Computed values

Formula & Space group & Case & Theory & Remark & Calculated band gap [eV] & measured \\
\hline
HfSe$_2$Te$_2$Zr & C2/m & 2:2 superlattice & r²SCAN+D3(BJ)-ATM & - & 0.00 & - \\
Bi$_2$SSe$_2$ & - & atomically thin sheet, bilayer, 0° twist, Se atop Se & PBEsol+D3(BJ) & - & 0.71 & - \\
ordered Cd$_{0.25}$Mg$_{0.75}$S & Cm & - & HSE06@PBE & - & 3.63 & - \\
ZrS2 & - & sheet & r2SCAN & - & 1.41 & - \\
Co$_2$GeNiPdSi$_3$ & Pm & 2:2 superlattice & PW91 & - & 0.00 & - \\
Sc$_2$SeTe$_2$ & - & atomically thin sheet, bilayer, parallel stacking, Te over Se & HSE03 & - & 0.97 & - \\
S$_2$W & - & atomically thin sheet & HSE06 & - & 2.43 & - \\
chalcopyrite AgAlS2 & I-42d & - & HSE06@PBE & - & 3.11 & band gap = 3.13 eV (chalcopyrite) \\
GaS & - & atomically thin sheet, double layer, 180° relative rotation, S facing a hollow of the other layer & HSE06@PBE & - & 2.82 & - \\
Al$_3$As$_4$Ga$_3$P$_2$ & Pmn2$_1$ & 2:2 superlattice & HSE06@PBE & - & 2.09 & - \\
Ge4S2TeSe & Pm & 2 + 2 superlattice & rVV10 & - & 0.74 & - \\
Ni7Si4 & P-6m2 & - & optB88-vdW & - & 0.00 & - \\
Co$_2$FeSi & Fm$\bar{3}$m & - & PBE & - & 0.00 & - \\
WVS2Te2 & P3m1 & - & r2SCAN & - & 0.00 & - \\
P$_2$Ta & C2/m & - & HSE06 & doubtful: the step to a band edge, which was taken from another method's bands, may not hold here & 0.00 & - \\
ordered SiTe$_{0.5}$S$_{1.5}$ & C2 & - & PBE & - & 2.18 & - \\
Al2Ga2PAs2Sb & Cm & 2 + 2 superlattice & PBE & - & 0.16 & - \\
AlAs$_2$In$_2$Sb & Imm2 & - & SCAN & - & 0.00 & - \\
S$_2$Sn & - & atomically thin sheet & HSE06 & - & 2.41 & - \\
IPZn$_2$ & P3m1 & - & HSE06 & - & 1.68 & - \\
SSeSi & - & atomically thin sheet & HSE06@PBE & - & 1.35 & - \\
orthorhombic SiSe2 & Ibam & - & HSE06@PBE & - & 2.60 & SiSe2 (phase not stated): band gap = 2.4 eV \\
SSeW & - & atomically thin sheet & LDA & - & 1.82 & - \\
SnPbGeSi & Pmm2 & 1 + 1 superlattice & LDA (VWN) & - & 0.00 & - \\